Relaxed structures from a DFT study of the reaction O-La(C5H5)2* + H2O → O-La(C5H5)(OH)* + CpH (co-reactant's ligand exchange; following O-H* + LaCp3 → O-La(C5H5)2* + CpH; the grafted La is bonded to one O and two OH of the surface) on hydroxylated hexagonal La2O3(0001), with 10.0 OH per nm²

They can include metastable forms and reference structures, such as a clean host or a free molecule. Learned potentials proposed many of the starting structures, and made any amorphous part.

A slab (C10H23La37O61), relaxed in r2SCAN+rVV10 with the first 45 atoms held:
131
Lattice="11.7859 0 0 -5.893 10.2069 0 0 0 30" pbc="T T F"
O 1.963 1.134 6
O 5.892 1.134 6
O 9.82 1.134 6
O -0.001 4.536 6
O 3.927 4.536 6
O 7.856 4.536 6
O -1.966 7.938 6
O 1.963 7.938 6
O 5.892 7.938 6
La -0.001 2.267 6.603
La 3.928 2.267 6.603
La 7.856 2.267 6.603
La -1.965 5.67 6.603
La 1.963 5.67 6.603
La 5.892 5.67 6.603
La -3.93 9.072 6.603
La -0.001 9.072 6.603
La 3.928 9.072 6.603
O 3.926 0 8.106
O 7.855 0 8.106
O 11.784 0 8.106
O 1.962 3.402 8.106
O 5.891 3.402 8.106
O 9.82 3.402 8.106
O -0.002 6.805 8.106
O 3.926 6.805 8.106
O 7.855 6.805 8.106
La 1.96 1.131 9.585
La 5.888 1.131 9.585
La 9.817 1.131 9.585
La -0.005 4.533 9.585
La 3.924 4.533 9.585
La 7.853 4.533 9.585
La -1.969 7.936 9.585
La 1.96 7.936 9.585
La 5.888 7.936 9.585
O -0.004 2.265 10.241
O 3.924 2.265 10.241
O 7.853 2.265 10.241
O -1.968 5.668 10.241
O 1.96 5.668 10.241
O 5.889 5.668 10.241
O -3.933 9.07 10.241
O -0.004 9.07 10.241
O 3.924 9.07 10.241
O 1.902 1.144 12.006
O 5.89 1.06 11.999
O 9.862 1.174 11.973
O 5.904 7.946 11.972
O 3.978 4.571 12.116
O 7.799 4.568 12.134
O -1.918 7.892 12.109
O -0.012 4.576 12.161
O 1.911 7.887 12.153
La 3.903 2.218 12.653
La 7.869 2.205 12.683
La -0.028 2.259 12.701
La -2.028 5.642 12.739
La 5.883 5.789 12.738
La -3.946 9.064 12.707
La -0.005 9.103 12.713
La 3.958 9.109 12.736
La 2.018 5.614 12.77
O 0.01 0.03 14.134
O 5.847 2.786 14.202
O 2.259 3.222 14.166
O 3.689 0.107 14.266
O 8.197 0.125 14.288
O 9.44 3.194 14.255
O -4.038 7.121 14.295
O 4.102 7.247 14.303
H 5.896 3.658 14.68
O -1.587 5.877 15.144
O 0.007 8.764 15.108
O 1.716 5.834 15.189
O 5.88 5.143 15.284
La 1.843 1.203 15.458
La 9.756 1.271 15.74
La 8.157 4.682 15.721
La 3.661 4.504 15.821
La 5.9 7.611 15.818
La 5.754 0.87 15.857
La 2.096 8.032 15.918
O -0.034 2.382 16.033
La -1.998 7.998 15.994
La 0.042 4.668 16.336
O 7.583 2.438 16.536
O 3.822 2.222 16.561
O -4.117 9.265 16.616
O 4.303 9.294 16.74
O 3.941 6.544 17.211
O 7.872 6.555 17.275
O -0.012 6.942 17.398
O 1.411 9.856 17.425
H 7.717 2.38 17.489
H -3.998 9.272 17.572
O -2.051 4.137 17.674
H 4.177 9.238 17.693
O 2.197 4.066 17.835
O -1.45 9.987 17.756
H 7.893 0.132 18.015
H 0.311 0.55 18.101
H 6.023 4.186 18.128
H 4.025 6.486 18.166
H 7.768 6.465 18.227
H -0.631 9.682 18.176
H 9.643 2.676 18.271
H -2.274 4.791 18.344
H 0.065 7.311 18.283
O 9.533 1.672 18.398
H 2.203 4.805 18.453
La 3.408 1.986 18.81
C 0.789 0.79 19.042
H 10.244 1.412 18.998
C 5.695 3.714 19.047
H 6.843 1.788 19.113
H 0.138 2.891 19.402
C 6.119 2.461 19.548
H -4.027 9.109 19.591
C 0.671 2.015 19.744
C -4.29 10.135 19.819
H 4.274 5.211 19.898
C 4.769 4.252 19.97
C 5.456 2.232 20.774
C 1.413 1.91 20.935
C 1.992 0.622 20.98
C 4.625 3.341 21.037
H 5.585 1.368 21.411
H 1.514 2.677 21.688
H 2.611 0.23 21.776
H 4 3.474 21.907

A slab (C10H23La37O61), relaxed in r2SCAN+rVV10 with the first 45 atoms held:
131
Lattice="11.7859 0 0 -5.893 10.2069 0 0 0 30" pbc="T T F"
O 1.963 1.134 6
O 5.892 1.134 6
O 9.82 1.134 6
O -0.001 4.536 6
O 3.927 4.536 6
O 7.856 4.536 6
O -1.966 7.938 6
O 1.963 7.938 6
O 5.892 7.938 6
La -0.001 2.267 6.603
La 3.928 2.267 6.603
La 7.856 2.267 6.603
La -1.965 5.67 6.603
La 1.963 5.67 6.603
La 5.892 5.67 6.603
La -3.93 9.072 6.603
La -0.001 9.072 6.603
La 3.928 9.072 6.603
O 3.926 0 8.106
O 7.855 0 8.106
O 11.784 0 8.106
O 1.962 3.402 8.106
O 5.891 3.402 8.106
O 9.82 3.402 8.106
O -0.002 6.805 8.106
O 3.926 6.805 8.106
O 7.855 6.805 8.106
La 1.96 1.131 9.585
La 5.888 1.131 9.585
La 9.817 1.131 9.585
La -0.005 4.533 9.585
La 3.924 4.533 9.585
La 7.853 4.533 9.585
La -1.969 7.936 9.585
La 1.96 7.936 9.585
La 5.888 7.936 9.585
O -0.004 2.265 10.241
O 3.924 2.265 10.241
O 7.853 2.265 10.241
O -1.968 5.668 10.241
O 1.96 5.668 10.241
O 5.889 5.668 10.241
O -3.933 9.07 10.241
O -0.004 9.07 10.241
O 3.924 9.07 10.241
O 5.886 1.052 12.009
O 9.892 1.196 12.021
O 5.865 7.924 11.965
O 1.9 1.159 12.073
O 3.972 4.578 12.073
O 7.766 4.58 12.073
O -1.91 7.868 12.101
O 1.939 7.894 12.167
O 0.013 4.57 12.296
La 3.926 2.234 12.668
La 7.858 2.225 12.693
La -2.071 5.628 12.735
La 5.889 5.773 12.742
La -3.95 9.037 12.714
La -0.018 9.083 12.692
La 3.974 9.142 12.748
La -0.017 2.252 12.774
La 2.062 5.623 12.791
O 5.859 2.816 14.192
O -5.683 9.861 14.229
O 3.75 0.064 14.293
O 9.211 3.317 14.322
O 7.68 7.058 14.267
O 8.171 0.322 14.369
O 2.531 3.242 14.354
O 4.022 7.56 14.475
H 5.807 3.699 14.658
O -1.653 5.927 15.093
O 0.1 8.689 15.061
O 1.821 5.786 15.194
O -0.097 2.375 15.3
O 5.705 5.176 15.252
La 1.907 1.168 15.499
La 8.013 4.778 15.747
La 5.846 0.852 15.759
La 5.933 7.87 15.778
La 9.6 1.452 15.895
La 2.126 7.955 15.931
La -0.022 4.604 16.023
La -1.922 8.005 15.992
La 3.667 4.39 16.102
O 3.876 2.001 16.748
O 7.328 2.592 16.661
O -3.823 9.342 16.759
O 5.074 9.941 17.182
O -1.933 3.667 17.311
O 7.88 6.618 17.28
O 3.974 6.759 17.263
O 0.009 6.961 17.348
O 2.03 10.065 17.252
H 7.407 2.507 17.616
O 1.623 3.971 17.731
H -4.043 9.165 17.682
O -0.91 9.81 17.707
H 4.439 9.647 17.845
H 0.316 0.904 17.928
H 1.003 2.437 18.004
O 1.131 1.451 18.09
H -0.335 9.125 18.07
H -2.126 3.738 18.25
H 5.73 4.065 18.15
H 7.821 6.641 18.239
H 4.102 6.766 18.217
H 1.777 10.181 18.173
H 0.04 6.762 18.289
H 1.781 4.326 18.609
La 3.583 1.147 18.919
C 5.378 3.6 19.063
H -2.388 7.837 19.263
H -4.89 8.885 19.342
H 6.958 2.066 19.482
H 3.566 4.778 19.581
C 6.027 2.549 19.752
C 4.24 3.963 19.809
C -2.74 8.624 19.918
C -4.033 9.187 19.936
C 5.299 2.282 20.932
C -1.973 9.262 20.917
C 4.185 3.144 20.961
C -4.067 10.168 20.956
H 0.967 0.556 21.232
H -0.943 9.041 21.165
C -2.805 10.195 21.572
H 5.561 1.553 21.683
H 3.441 3.197 21.743
H 3.373 0.622 22.398

A slab (C10H23La37O61), relaxed in r2SCAN+rVV10 with the first 45 atoms held:
131
Lattice="11.7859 0 0 -5.893 10.2069 0 0 0 30" pbc="T T F"
O 1.963 1.134 6
O 5.892 1.134 6
O 9.82 1.134 6
O -0.001 4.536 6
O 3.927 4.536 6
O 7.856 4.536 6
O -1.966 7.938 6
O 1.963 7.938 6
O 5.892 7.938 6
La -0.001 2.267 6.603
La 3.928 2.267 6.603
La 7.856 2.267 6.603
La -1.965 5.67 6.603
La 1.963 5.67 6.603
La 5.892 5.67 6.603
La -3.93 9.072 6.603
La -0.001 9.072 6.603
La 3.928 9.072 6.603
O 3.926 0 8.106
O 7.855 0 8.106
O 11.784 0 8.106
O 1.962 3.402 8.106
O 5.891 3.402 8.106
O 9.82 3.402 8.106
O -0.002 6.805 8.106
O 3.926 6.805 8.106
O 7.855 6.805 8.106
La 1.96 1.131 9.585
La 5.888 1.131 9.585
La 9.817 1.131 9.585
La -0.005 4.533 9.585
La 3.924 4.533 9.585
La 7.853 4.533 9.585
La -1.969 7.936 9.585
La 1.96 7.936 9.585
La 5.888 7.936 9.585
O -0.004 2.265 10.241
O 3.924 2.265 10.241
O 7.853 2.265 10.241
O -1.968 5.668 10.241
O 1.96 5.668 10.241
O 5.889 5.668 10.241
O -3.933 9.07 10.241
O -0.004 9.07 10.241
O 3.924 9.07 10.241
O 5.868 1.052 12.026
O 9.894 1.19 12.037
O 7.769 4.555 12.046
O 5.874 7.932 11.953
O 1.889 1.144 12.069
O 3.962 4.558 12.091
O -1.886 7.869 12.096
O 1.953 7.925 12.151
O 0.008 4.581 12.297
La 3.894 2.227 12.675
La 7.849 2.223 12.692
La 5.896 5.766 12.727
La -3.927 9.013 12.713
La -0.008 9.08 12.699
La 3.989 9.124 12.735
La -0.007 2.282 12.762
La -2.095 5.638 12.755
La 2.066 5.654 12.784
O 5.808 2.812 14.211
O 7.721 6.969 14.163
O 9.146 3.331 14.341
O 4.062 7.401 14.35
O -5.582 9.755 14.304
O 3.718 0.054 14.362
O 8.177 0.316 14.396
O 2.433 3.2 14.361
H 5.85 3.699 14.67
O -1.596 5.926 15.122
O 0.129 8.728 15.076
O 1.817 5.823 15.153
O -0.173 2.33 15.254
O 5.777 5.172 15.268
La 1.828 1.124 15.532
La 5.921 7.754 15.721
La 5.794 0.874 15.766
La 8.062 4.79 15.797
La 9.547 1.458 15.921
La 2.189 7.994 15.928
La 3.692 4.392 16.019
La 0.033 4.589 16.015
La -1.864 8.014 16.058
O 7.297 2.609 16.712
O 3.869 2.02 16.764
O 4.549 9.525 16.766
O -3.671 9.551 17.137
O 3.963 6.634 17.23
O -3.86 6.712 17.207
O -1.888 3.664 17.334
O 0.089 6.862 17.302
O 1.755 10.019 17.365
H 7.302 2.527 17.671
H 4.354 9.325 17.688
O 1.853 4.311 17.78
O -0.918 9.64 17.76
H -4.227 9.197 17.858
H 0.032 9.487 17.911
O 1.246 1.979 18.06
H 1.404 3.015 18.144
H -3.912 7.051 18.108
H 4.049 6.625 18.189
H 0.02 7.044 18.244
H 7.807 0.01 18.292
H -2.085 3.795 18.265
H 1.773 5.07 18.364
H 0.588 1.633 18.677
H 5.496 3.831 18.709
La 3.503 0.952 18.806
H 5.875 7.865 19.046
H 6.88 1.636 19.443
C 5.237 3.152 19.512
C 6.489 8.574 19.59
H 11.067 0.16 19.728
C 5.962 1.998 19.888
C -5.666 9.886 19.955
H -3.502 7.36 20.139
C -4.034 8.303 20.165
C 4.137 3.274 20.387
H 3.394 4.059 20.365
C 1.255 0.22 20.755
C -3.626 9.444 20.883
C 5.313 1.414 20.998
H 1.23 1.179 21.258
C 4.188 2.204 21.307
H 5.639 0.531 21.531
H -2.743 9.519 21.505
H 3.493 2.026 22.115

A slab (C10H23La37O61), relaxed in r2SCAN+rVV10 with the first 45 atoms held:
131
Lattice="11.7859 0 0 -5.893 10.2069 0 0 0 30" pbc="T T F"
O 1.963 1.134 6
O 5.892 1.134 6
O 9.82 1.134 6
O -0.001 4.536 6
O 3.927 4.536 6
O 7.856 4.536 6
O -1.966 7.938 6
O 1.963 7.938 6
O 5.892 7.938 6
La -0.001 2.267 6.603
La 3.928 2.267 6.603
La 7.856 2.267 6.603
La -1.965 5.67 6.603
La 1.963 5.67 6.603
La 5.892 5.67 6.603
La -3.93 9.072 6.603
La -0.001 9.072 6.603
La 3.928 9.072 6.603
O 3.926 0 8.106
O 7.855 0 8.106
O 11.784 0 8.106
O 1.962 3.402 8.106
O 5.891 3.402 8.106
O 9.82 3.402 8.106
O -0.002 6.805 8.106
O 3.926 6.805 8.106
O 7.855 6.805 8.106
La 1.96 1.131 9.585
La 5.888 1.131 9.585
La 9.817 1.131 9.585
La -0.005 4.533 9.585
La 3.924 4.533 9.585
La 7.853 4.533 9.585
La -1.969 7.936 9.585
La 1.96 7.936 9.585
La 5.888 7.936 9.585
O -0.004 2.265 10.241
O 3.924 2.265 10.241
O 7.853 2.265 10.241
O -1.968 5.668 10.241
O 1.96 5.668 10.241
O 5.889 5.668 10.241
O -3.933 9.07 10.241
O -0.004 9.07 10.241
O 3.924 9.07 10.241
O 1.902 1.143 12.006
O 5.89 1.06 11.997
O 9.861 1.173 11.971
O 5.904 7.948 11.973
O 3.978 4.571 12.115
O 7.799 4.568 12.133
O -1.92 7.892 12.11
O -0.012 4.577 12.159
O 1.91 7.886 12.155
La 3.904 2.217 12.653
La 7.87 2.204 12.682
La -0.029 2.26 12.699
La -2.028 5.639 12.741
La 5.883 5.789 12.739
La -3.945 9.065 12.707
La -0.004 9.103 12.712
La 3.957 9.108 12.736
La 2.02 5.611 12.772
O -0.003 0.043 14.138
O 5.849 2.784 14.202
O 2.263 3.222 14.162
O 3.684 0.105 14.265
O 8.199 0.123 14.285
O 9.443 3.194 14.251
O -4.041 7.123 14.295
O 4.106 7.235 14.298
H 5.899 3.655 14.682
O 0.004 8.769 15.106
O 1.714 5.831 15.193
O -1.589 5.876 15.15
O 5.883 5.139 15.29
La 1.845 1.207 15.457
La 9.771 1.267 15.731
La 8.16 4.677 15.727
La 3.662 4.504 15.82
La 5.899 7.605 15.822
La 5.757 0.87 15.86
La 2.092 8.031 15.915
O -0.027 2.392 16.036
La -2.004 8.002 15.989
La 0.042 4.676 16.353
O 7.592 2.428 16.534
O 3.822 2.224 16.558
O -4.124 9.266 16.611
O 4.296 9.288 16.738
O 3.941 6.541 17.212
O 7.873 6.557 17.273
O -0.001 6.955 17.398
O 1.405 9.846 17.431
H 7.729 2.373 17.487
H -4.001 9.277 17.567
O -2.054 4.135 17.682
H 4.162 9.229 17.69
O -1.458 9.983 17.749
O 2.199 4.067 17.841
H 7.896 0.124 18.008
H 0.316 0.534 18.113
H 6.032 4.159 18.114
H 4.022 6.486 18.168
H 7.775 6.474 18.226
H -0.64 9.679 18.175
H 9.649 2.665 18.269
H 0.085 7.354 18.268
O 9.544 1.661 18.389
H -2.282 4.778 18.36
H 2.21 4.81 18.455
La 3.407 1.987 18.811
H 10.251 1.4 18.994
C 5.707 3.692 19.036
C 0.798 0.776 19.051
H 6.838 1.755 19.099
H 0.137 2.872 19.419
C 6.124 2.437 19.539
H -3.993 9.105 19.586
C 0.677 1.998 19.756
C -4.27 10.125 19.821
H 4.3 5.201 19.89
C 4.788 4.238 19.963
C 5.464 2.215 20.768
C 1.427 1.896 20.943
C 2.015 0.613 20.982
C 4.643 3.33 21.032
H 5.588 1.351 21.406
H 1.53 2.664 21.696
H 2.641 0.224 21.772
H 4.022 3.471 21.904

A slab (C10H21La37O60), relaxed in r2SCAN+rVV10 with the first 45 atoms held:
128
Lattice="11.7859 0 0 -5.893 10.2069 0 0 0 30" pbc="T T F"
O 1.963 1.134 6
O 5.892 1.134 6
O 9.82 1.134 6
O -0.001 4.536 6
O 3.927 4.536 6
O 7.856 4.536 6
O -1.966 7.938 6
O 1.963 7.938 6
O 5.892 7.938 6
La -0.001 2.267 6.603
La 3.928 2.267 6.603
La 7.856 2.267 6.603
La -1.965 5.67 6.603
La 1.963 5.67 6.603
La 5.892 5.67 6.603
La -3.93 9.072 6.603
La -0.001 9.072 6.603
La 3.928 9.072 6.603
O 3.926 0 8.106
O 7.855 0 8.106
O 11.784 0 8.106
O 1.962 3.402 8.106
O 5.891 3.402 8.106
O 9.82 3.402 8.106
O -0.002 6.805 8.106
O 3.926 6.805 8.106
O 7.855 6.805 8.106
La 1.96 1.131 9.585
La 5.888 1.131 9.585
La 9.817 1.131 9.585
La -0.005 4.533 9.585
La 3.924 4.533 9.585
La 7.853 4.533 9.585
La -1.969 7.936 9.585
La 1.96 7.936 9.585
La 5.888 7.936 9.585
O -0.004 2.265 10.241
O 3.924 2.265 10.241
O 7.853 2.265 10.241
O -1.968 5.668 10.241
O 1.96 5.668 10.241
O 5.889 5.668 10.241
O -3.933 9.07 10.241
O -0.004 9.07 10.241
O 3.924 9.07 10.241
O 5.882 1.056 11.999
O 9.887 1.185 12.016
O 5.895 7.919 11.956
O 1.879 1.153 12.056
O 3.97 4.581 12.089
O 7.787 4.563 12.09
O -1.889 7.874 12.098
O -0.01 4.563 12.209
O 1.922 7.913 12.163
La 3.9 2.232 12.65
La 7.857 2.205 12.689
La -2.052 5.639 12.739
La 5.884 5.768 12.718
La -3.939 9.037 12.696
La -0.012 9.101 12.707
La 3.99 9.118 12.747
La -0.027 2.278 12.769
La 2.029 5.632 12.775
O 5.813 2.793 14.196
O 2.344 3.268 14.197
O -5.707 9.89 14.173
O 3.72 0.11 14.275
O 9.258 3.245 14.296
O -3.978 7.067 14.274
O 4.049 7.308 14.316
O 8.21 0.215 14.383
H 5.882 3.663 14.67
O -1.546 5.87 15.133
O 0.042 8.757 15.117
O 5.841 5.19 15.233
O 1.729 5.858 15.191
La 1.851 1.156 15.418
O -0.103 2.363 15.517
La 8.106 4.762 15.725
La 5.926 7.743 15.732
La 3.674 4.519 15.841
La 5.718 0.875 15.852
La 9.565 1.432 15.91
La 2.149 8.059 15.893
La -1.953 7.976 16
La 0.05 4.609 16.224
O 3.783 2.192 16.589
O 7.331 2.593 16.596
O -4.033 9.281 16.641
O 4.426 9.444 16.728
O 3.944 6.639 17.194
O 7.948 6.588 17.3
O 1.678 10.077 17.334
O -1.971 3.683 17.379
O -0.008 6.924 17.402
H 7.447 2.522 17.549
H -3.932 9.266 17.598
H 4.185 9.284 17.647
O 2.141 4.044 17.811
O -1.405 10.01 17.806
H 0.209 0.515 18.056
H 4.06 6.574 18.146
H 5.938 4.237 18.22
H 9.533 3.763 18.294
H 7.892 6.523 18.257
H -0.733 9.557 18.328
H 1.608 10.075 18.292
H 2.073 4.768 18.444
H -0.015 7.028 18.358
La 3.347 1.984 18.818
C 0.703 0.793 18.979
C 5.607 3.745 19.127
H 6.779 1.833 19.167
H -0.009 2.867 19.326
C 6.049 2.494 19.616
H -4.108 9.122 19.565
C 0.559 2.015 19.672
C -4.377 10.15 19.775
C 4.659 4.25 20.046
H 4.144 5.199 19.977
C 5.376 2.232 20.831
C 1.878 0.648 20.939
C 1.287 1.93 20.874
C 4.521 3.32 21.097
H 5.511 1.361 21.456
H 1.367 2.704 21.624
H 2.486 0.268 21.749
H 3.878 3.425 21.958

A slab (C10H21La37O60), relaxed in r2SCAN+rVV10 with the first 45 atoms held:
128
Lattice="11.7859 0 0 -5.893 10.2069 0 0 0 30" pbc="T T F"
O 1.963 1.134 6
O 5.892 1.134 6
O 9.82 1.134 6
O -0.001 4.536 6
O 3.927 4.536 6
O 7.856 4.536 6
O -1.966 7.938 6
O 1.963 7.938 6
O 5.892 7.938 6
La -0.001 2.267 6.603
La 3.928 2.267 6.603
La 7.856 2.267 6.603
La -1.965 5.67 6.603
La 1.963 5.67 6.603
La 5.892 5.67 6.603
La -3.93 9.072 6.603
La -0.001 9.072 6.603
La 3.928 9.072 6.603
O 3.926 0 8.106
O 7.855 0 8.106
O 11.784 0 8.106
O 1.962 3.402 8.106
O 5.891 3.402 8.106
O 9.82 3.402 8.106
O -0.002 6.805 8.106
O 3.926 6.805 8.106
O 7.855 6.805 8.106
La 1.96 1.131 9.585
La 5.888 1.131 9.585
La 9.817 1.131 9.585
La -0.005 4.533 9.585
La 3.924 4.533 9.585
La 7.853 4.533 9.585
La -1.969 7.936 9.585
La 1.96 7.936 9.585
La 5.888 7.936 9.585
O -0.004 2.265 10.241
O 3.924 2.265 10.241
O 7.853 2.265 10.241
O -1.968 5.668 10.241
O 1.96 5.668 10.241
O 5.889 5.668 10.241
O -3.933 9.07 10.241
O -0.004 9.07 10.241
O 3.924 9.07 10.241
O 5.881 1.056 12
O 9.888 1.185 12.016
O 5.894 7.919 11.958
O 1.881 1.154 12.053
O 3.97 4.581 12.09
O 7.786 4.565 12.091
O -1.889 7.874 12.1
O -0.009 4.563 12.211
O 1.923 7.912 12.161
La 3.9 2.231 12.65
La 7.857 2.205 12.69
La -2.051 5.638 12.738
La 5.884 5.767 12.717
La -3.939 9.038 12.697
La -0.01 9.1 12.708
La 3.989 9.119 12.747
La -0.026 2.275 12.77
La 2.029 5.632 12.776
O 5.814 2.793 14.195
O 2.345 3.267 14.199
O -5.708 9.896 14.168
O 3.716 0.11 14.278
O 9.253 3.247 14.299
O -3.976 7.073 14.28
O 4.046 7.313 14.318
O 8.206 0.218 14.382
H 5.883 3.662 14.669
O -1.546 5.87 15.133
O 0.042 8.757 15.114
O 5.841 5.195 15.232
O 1.731 5.857 15.192
La 1.851 1.158 15.423
O -0.104 2.366 15.515
La 8.105 4.765 15.726
La 5.924 7.745 15.732
La 3.676 4.52 15.843
La 5.719 0.875 15.851
La 9.563 1.435 15.91
La 2.148 8.058 15.895
La -1.957 7.978 15.992
La 0.05 4.61 16.224
O 3.786 2.194 16.591
O 7.327 2.596 16.599
O -4.036 9.281 16.64
O 4.425 9.446 16.726
O 3.946 6.641 17.196
O 7.95 6.589 17.303
O 1.68 10.079 17.333
O -1.971 3.684 17.381
O -0.005 6.93 17.401
H 7.441 2.523 17.552
H -3.933 9.262 17.597
H 4.178 9.29 17.644
O 2.14 4.043 17.81
O -1.403 10.013 17.806
H 0.209 0.515 18.049
H 4.075 6.585 18.147
H 5.939 4.247 18.229
H 9.535 3.761 18.297
H 7.897 6.526 18.26
H -0.741 9.547 18.329
H 1.592 10.08 18.289
H 2.071 4.766 18.444
H -0.018 7.029 18.357
La 3.349 1.983 18.819
C 0.702 0.792 18.972
C 5.605 3.754 19.135
H 6.787 1.848 19.183
H -0.009 2.867 19.316
C 6.049 2.504 19.626
H -4.115 9.12 19.561
C 0.557 2.015 19.664
C -4.381 10.149 19.769
H 4.133 5.202 19.978
C 4.651 4.255 20.05
C 5.372 2.24 20.838
C 1.874 0.648 20.934
C 1.284 1.931 20.866
C 4.512 3.325 21.101
H 5.508 1.369 21.465
H 1.365 2.706 21.614
H 2.481 0.267 21.743
H 3.866 3.428 21.959

A slab (C5H17La37O61), relaxed in r2SCAN+rVV10 with the first 45 atoms held:
120
Lattice="11.7859 0 0 -5.893 10.2069 0 0 0 30" pbc="T T F"
O 1.963 1.134 6
O 5.892 1.134 6
O 9.82 1.134 6
O -0.001 4.536 6
O 3.927 4.536 6
O 7.856 4.536 6
O -1.966 7.938 6
O 1.963 7.938 6
O 5.892 7.938 6
La -0.001 2.267 6.603
La 3.928 2.267 6.603
La 7.856 2.267 6.603
La -1.965 5.67 6.603
La 1.963 5.67 6.603
La 5.892 5.67 6.603
La -3.93 9.072 6.603
La -0.001 9.072 6.603
La 3.928 9.072 6.603
O 3.926 0 8.106
O 7.855 0 8.106
O 11.784 0 8.106
O 1.962 3.402 8.106
O 5.891 3.402 8.106
O 9.82 3.402 8.106
O -0.002 6.805 8.106
O 3.926 6.805 8.106
O 7.855 6.805 8.106
La 1.96 1.131 9.585
La 5.888 1.131 9.585
La 9.817 1.131 9.585
La -0.005 4.533 9.585
La 3.924 4.533 9.585
La 7.853 4.533 9.585
La -1.969 7.936 9.585
La 1.96 7.936 9.585
La 5.888 7.936 9.585
O -0.004 2.265 10.241
O 3.924 2.265 10.241
O 7.853 2.265 10.241
O -1.968 5.668 10.241
O 1.96 5.668 10.241
O 5.889 5.668 10.241
O -3.933 9.07 10.241
O -0.004 9.07 10.241
O 3.924 9.07 10.241
O 5.881 1.055 12.003
O 9.888 1.179 12.025
O 5.897 7.92 11.964
O 1.881 1.149 12.051
O 3.972 4.591 12.102
O 7.794 4.565 12.074
O -1.892 7.874 12.103
O -0.018 4.565 12.209
O 1.923 7.912 12.159
La 3.893 2.229 12.665
La 7.857 2.209 12.681
La 5.901 5.765 12.715
La -3.934 9.043 12.709
La -0.015 9.099 12.696
La 3.989 9.117 12.743
La -0.017 2.275 12.777
La -2.06 5.641 12.757
La 2.017 5.628 12.757
O 5.839 2.808 14.181
O 2.359 3.272 14.222
O 6.076 9.876 14.194
O 3.738 0.168 14.285
O 9.183 3.236 14.325
O -3.967 7.058 14.265
O 8.194 0.19 14.4
O 4.024 7.343 14.353
H 5.889 3.671 14.665
O 0.023 8.732 15.103
O 5.838 5.213 15.226
O -1.549 5.822 15.167
O 1.699 5.863 15.169
O -0.126 2.384 15.382
La 1.833 1.145 15.486
La 5.938 7.777 15.73
La 5.746 0.871 15.795
La 3.681 4.573 15.799
La 8.092 4.74 15.768
La 9.578 1.418 15.908
La 2.116 8.042 15.859
La -1.935 7.927 16.039
La 0.069 4.57 16.234
O 3.894 2.282 16.568
O -3.957 9.154 16.569
O 7.316 2.572 16.658
O 4.766 9.654 16.957
O 3.932 6.739 17.193
O 1.787 10.042 17.31
O -1.925 3.603 17.375
O 7.962 6.485 17.361
O 0.023 6.925 17.411
H -4.044 9.535 17.457
H 7.4 2.461 17.61
H 4.259 9.348 17.717
O 2.178 4.129 17.836
O -1.352 10.069 17.801
H 0.46 0.757 18.04
O 1.359 1.11 18.086
H 4.077 6.673 18.141
H 9.568 3.739 18.28
H -3.894 6.742 18.283
H -0.666 9.622 18.31
H 1.68 10.092 18.264
H 2.232 4.931 18.367
H 0.047 7.001 18.369
H 6.04 4.308 18.541
La 3.364 2.021 18.683
H 6.797 1.868 19.437
C 5.607 3.761 19.37
C 6 2.485 19.833
H 4.046 5.161 20.123
C 4.554 4.209 20.198
C 5.192 2.147 20.941
C 4.298 3.216 21.168
H 5.27 1.244 21.531
H 3.565 3.275 21.962
